{"compound": "Al4N3P", "space_group": "Cm", "method": "HSE06", "calculated band gap [eV]": 1.19}